Computed values

Task: estimate the r2SCAN result for Ca$_5$N$_2$Se$_2$ [C2/m].
Answer: vibrational free energy F$_{vib}$ at T = 50 K 39 meV/atom, vibrational free energy F$_{vib}$ at T = 100 K 36 meV/atom, vibrational free energy F$_{vib}$ at T = 200 K 21 meV/atom, vibrational free energy F$_{vib}$ at T = 298 K -5 meV/atom, vibrational free energy F$_{vib}$ at T = 600 K -124 meV/atom and vibrational free energy F$_{vib}$ at T = 1000 K -341 meV/atom

Task: estimate the r2SCAN result for CuInGeS$_4$ [I$\bar{4}$].
Answer: vibrational free energy F$_{vib}$ at T = 50 K 39 meV/atom, vibrational free energy F$_{vib}$ at T = 100 K 35 meV/atom, vibrational free energy F$_{vib}$ at T = 200 K 17 meV/atom, vibrational free energy F$_{vib}$ at T = 298 K -10 meV/atom, vibrational free energy F$_{vib}$ at T = 600 K -135 meV/atom and vibrational free energy F$_{vib}$ at T = 1000 K -359 meV/atom

Task: estimate the r2SCAN+rVV10 result for SrBiCuSe3 [P21/m].
Answer: vibrational free energy F$_{vib}$ at T = 50 K 19 meV/atom, vibrational free energy F$_{vib}$ at T = 100 K 13 meV/atom, vibrational free energy F$_{vib}$ at T = 200 K -15 meV/atom, vibrational free energy F$_{vib}$ at T = 298 K -55 meV/atom, vibrational free energy F$_{vib}$ at T = 600 K -220 meV/atom and vibrational free energy F$_{vib}$ at T = 1000 K -500 meV/atom

Task: estimate the r2SCAN result for WRu7 [P-6m2].
Answer: vibrational free energy F$_{vib}$ at T = 50 K 35 meV/atom, vibrational free energy F$_{vib}$ at T = 100 K 33 meV/atom, vibrational free energy F$_{vib}$ at T = 200 K 19 meV/atom, vibrational free energy F$_{vib}$ at T = 298 K -7 meV/atom, vibrational free energy F$_{vib}$ at T = 600 K -126 meV/atom and vibrational free energy F$_{vib}$ at T = 1000 K -343 meV/atom

Q: What does r2SCAN give for ordered Cd$_{0.2}$Zn$_{0.8}$Se$_{0.8}$S$_{0.2}$ [Imm2]?
A: The vibrational free energy F$_{vib}$ at T = 50 K is 29 meV/atom, the vibrational free energy F$_{vib}$ at T = 100 K is 24 meV/atom, the vibrational free energy F$_{vib}$ at T = 200 K is 2 meV/atom, the vibrational free energy F$_{vib}$ at T = 298 K is -30 meV/atom, the vibrational free energy F$_{vib}$ at T = 600 K is -172 meV/atom and the vibrational free energy F$_{vib}$ at T = 1000 K is -420 meV/atom.

Task: estimate the r2SCAN+rVV10 result for LaCuTe$_2$ [P2$_1$/c].
Answer: vibrational free energy F$_{vib}$ at T = 50 K 18 meV/atom, vibrational free energy F$_{vib}$ at T = 100 K 11 meV/atom, vibrational free energy F$_{vib}$ at T = 200 K -18 meV/atom, vibrational free energy F$_{vib}$ at T = 298 K -58 meV/atom, vibrational free energy F$_{vib}$ at T = 600 K -227 meV/atom and vibrational free energy F$_{vib}$ at T = 1000 K -510 meV/atom

Q: What does r2SCAN give for La$_2$AgS$_4$ [P2$_1$/c]?
A: The vibrational free energy F$_{vib}$ at T = 50 K is 30 meV/atom, the vibrational free energy F$_{vib}$ at T = 100 K is 25 meV/atom, the vibrational free energy F$_{vib}$ at T = 200 K is 4 meV/atom, the vibrational free energy F$_{vib}$ at T = 298 K is -28 meV/atom, the vibrational free energy F$_{vib}$ at T = 600 K is -169 meV/atom and the vibrational free energy F$_{vib}$ at T = 1000 K is -415 meV/atom.

Q: What does r2SCAN+rVV10 give for AgGaSnSe$_4$ [I$\bar{4}$]?
A: The vibrational free energy F$_{vib}$ at T = 50 K is 24 meV/atom, the vibrational free energy F$_{vib}$ at T = 100 K is 18 meV/atom, the vibrational free energy F$_{vib}$ at T = 200 K is -7 meV/atom, the vibrational free energy F$_{vib}$ at T = 298 K is -44 meV/atom, the vibrational free energy F$_{vib}$ at T = 600 K is -200 meV/atom and the vibrational free energy F$_{vib}$ at T = 1000 K is -466 meV/atom.

Q: What does r2SCAN give for Ca2BN2H [Pnma]?
A: The vibrational free energy F$_{vib}$ at T = 50 K is 95 meV/atom, the vibrational free energy F$_{vib}$ at T = 100 K is 94 meV/atom, the vibrational free energy F$_{vib}$ at T = 200 K is 86 meV/atom, the vibrational free energy F$_{vib}$ at T = 298 K is 72 meV/atom, the vibrational free energy F$_{vib}$ at T = 600 K is -2 meV/atom and the vibrational free energy F$_{vib}$ at T = 1000 K is -151 meV/atom.

Task: estimate the r2SCAN result for Sc3Se2S2 [C2/m].
Answer: vibrational free energy F$_{vib}$ at T = 50 K 37 meV/atom, vibrational free energy F$_{vib}$ at T = 100 K 34 meV/atom, vibrational free energy F$_{vib}$ at T = 200 K 19 meV/atom, vibrational free energy F$_{vib}$ at T = 298 K -6 meV/atom, vibrational free energy F$_{vib}$ at T = 600 K -125 meV/atom and vibrational free energy F$_{vib}$ at T = 1000 K -342 meV/atom

Task: estimate the r2SCAN result for BiPtScO$_6$ [P4$_2$nm].
Answer: vibrational free energy F$_{vib}$ at T = 50 K 67 meV/atom, vibrational free energy F$_{vib}$ at T = 100 K 66 meV/atom, vibrational free energy F$_{vib}$ at T = 200 K 57 meV/atom, vibrational free energy F$_{vib}$ at T = 298 K 41 meV/atom, vibrational free energy F$_{vib}$ at T = 600 K -45 meV/atom and vibrational free energy F$_{vib}$ at T = 1000 K -213 meV/atom

Q: What does r2SCAN give for hexagonal niobium diboride?
A: The vibrational free energy F$_{vib}$ at T = 50 K is 88 meV/atom, the vibrational free energy F$_{vib}$ at T = 100 K is 87 meV/atom, the vibrational free energy F$_{vib}$ at T = 200 K is 82 meV/atom, the vibrational free energy F$_{vib}$ at T = 298 K is 71 meV/atom, the vibrational free energy F$_{vib}$ at T = 600 K is 6 meV/atom and the vibrational free energy F$_{vib}$ at T = 1000 K is -132 meV/atom.

Q: What does r2SCAN give for Ag2Cr2GeS6 [C2/m]?
A: The vibrational free energy F$_{vib}$ at T = 50 K is 41 meV/atom, the vibrational free energy F$_{vib}$ at T = 100 K is 37 meV/atom, the vibrational free energy F$_{vib}$ at T = 200 K is 20 meV/atom, the vibrational free energy F$_{vib}$ at T = 298 K is -6 meV/atom, the vibrational free energy F$_{vib}$ at T = 600 K is -128 meV/atom and the vibrational free energy F$_{vib}$ at T = 1000 K is -347 meV/atom.

Task: estimate the r2SCAN result for Zn$_2$Ga$_2$O$_5$ [R3m].
Answer: vibrational free energy F$_{vib}$ at T = 50 K 65 meV/atom, vibrational free energy F$_{vib}$ at T = 100 K 64 meV/atom, vibrational free energy F$_{vib}$ at T = 200 K 55 meV/atom, vibrational free energy F$_{vib}$ at T = 298 K 38 meV/atom, vibrational free energy F$_{vib}$ at T = 600 K -48 meV/atom and vibrational free energy F$_{vib}$ at T = 1000 K -219 meV/atom

Q: What does r2SCAN+rVV10 give for CuCd$_2$GaSe$_4$ [I$\bar{4}$2m]?
A: The vibrational free energy F$_{vib}$ at T = 50 K is 25 meV/atom, the vibrational free energy F$_{vib}$ at T = 100 K is 19 meV/atom, the vibrational free energy F$_{vib}$ at T = 200 K is -6 meV/atom, the vibrational free energy F$_{vib}$ at T = 298 K is -42 meV/atom, the vibrational free energy F$_{vib}$ at T = 600 K is -196 meV/atom and the vibrational free energy F$_{vib}$ at T = 1000 K is -460 meV/atom.

Task: estimate the r2SCAN result for CaZnOS (calcium zinc oxysulfide) [P6$_3$mc].
Answer: vibrational free energy F$_{vib}$ at T = 50 K 47 meV/atom, vibrational free energy F$_{vib}$ at T = 100 K 44 meV/atom, vibrational free energy F$_{vib}$ at T = 200 K 31 meV/atom, vibrational free energy F$_{vib}$ at T = 298 K 9 meV/atom, vibrational free energy F$_{vib}$ at T = 600 K -100 meV/atom and vibrational free energy F$_{vib}$ at T = 1000 K -302 meV/atom

Task: estimate the r2SCAN+U result for Bi$_2$NiGeO$_6$ [R3].
Answer: vibrational free energy F$_{vib}$ at T = 50 K 58 meV/atom, vibrational free energy F$_{vib}$ at T = 100 K 56 meV/atom, vibrational free energy F$_{vib}$ at T = 200 K 44 meV/atom, vibrational free energy F$_{vib}$ at T = 298 K 25 meV/atom, vibrational free energy F$_{vib}$ at T = 600 K -73 meV/atom and vibrational free energy F$_{vib}$ at T = 1000 K -258 meV/atom

Task: estimate the r2SCAN+U result for NiSO4 [Pmn21].
Answer: vibrational free energy F$_{vib}$ at T = 50 K 93 meV/atom, vibrational free energy F$_{vib}$ at T = 100 K 92 meV/atom, vibrational free energy F$_{vib}$ at T = 200 K 85 meV/atom, vibrational free energy F$_{vib}$ at T = 298 K 72 meV/atom, vibrational free energy F$_{vib}$ at T = 600 K 1 meV/atom and vibrational free energy F$_{vib}$ at T = 1000 K -145 meV/atom

Q: What does r2SCAN give for Ag3TaS4 [Pmn21]?
A: The vibrational free energy F$_{vib}$ at T = 50 K is 29 meV/atom, the vibrational free energy F$_{vib}$ at T = 100 K is 22 meV/atom, the vibrational free energy F$_{vib}$ at T = 200 K is -5 meV/atom, the vibrational free energy F$_{vib}$ at T = 298 K is -42 meV/atom, the vibrational free energy F$_{vib}$ at T = 600 K is -198 meV/atom and the vibrational free energy F$_{vib}$ at T = 1000 K is -464 meV/atom.

Task: estimate the r2SCAN result for RbF (rubidium fluoride) [Pm$\bar{3}$m].
Answer: vibrational free energy F$_{vib}$ at T = 50 K 23 meV/atom, vibrational free energy F$_{vib}$ at T = 100 K 17 meV/atom, vibrational free energy F$_{vib}$ at T = 200 K -7 meV/atom, vibrational free energy F$_{vib}$ at T = 298 K -44 meV/atom, vibrational free energy F$_{vib}$ at T = 600 K -199 meV/atom and vibrational free energy F$_{vib}$ at T = 1000 K -464 meV/atom

Task: estimate the r2SCAN result for SnB$_4$O$_7$ (tin(II) tetraborate) [Pmn2$_1$].
Answer: vibrational free energy F$_{vib}$ at T = 50 K 118 meV/atom, vibrational free energy F$_{vib}$ at T = 100 K 117 meV/atom, vibrational free energy F$_{vib}$ at T = 200 K 112 meV/atom, vibrational free energy F$_{vib}$ at T = 298 K 104 meV/atom, vibrational free energy F$_{vib}$ at T = 600 K 51 meV/atom and vibrational free energy F$_{vib}$ at T = 1000 K -66 meV/atom

Task: estimate the r2SCAN result for Ti$_4$GaC$_2$ [Cmcm].
Answer: vibrational free energy F$_{vib}$ at T = 50 K 62 meV/atom, vibrational free energy F$_{vib}$ at T = 100 K 61 meV/atom, vibrational free energy F$_{vib}$ at T = 200 K 53 meV/atom, vibrational free energy F$_{vib}$ at T = 298 K 38 meV/atom, vibrational free energy F$_{vib}$ at T = 600 K -48 meV/atom and vibrational free energy F$_{vib}$ at T = 1000 K -217 meV/atom

Task: estimate the r2SCAN result for ZnGaON [Pmc2$_1$].
Answer: vibrational free energy F$_{vib}$ at T = 50 K 68 meV/atom, vibrational free energy F$_{vib}$ at T = 100 K 66 meV/atom, vibrational free energy F$_{vib}$ at T = 200 K 57 meV/atom, vibrational free energy F$_{vib}$ at T = 298 K 41 meV/atom, vibrational free energy F$_{vib}$ at T = 600 K -45 meV/atom and vibrational free energy F$_{vib}$ at T = 1000 K -213 meV/atom

Task: estimate the r2SCAN+rVV10 result for Bi2ZnF12 [P-1].
Answer: vibrational free energy F$_{vib}$ at T = 50 K 49 meV/atom, vibrational free energy F$_{vib}$ at T = 100 K 46 meV/atom, vibrational free energy F$_{vib}$ at T = 200 K 32 meV/atom, vibrational free energy F$_{vib}$ at T = 298 K 8 meV/atom, vibrational free energy F$_{vib}$ at T = 600 K -104 meV/atom and vibrational free energy F$_{vib}$ at T = 1000 K -309 meV/atom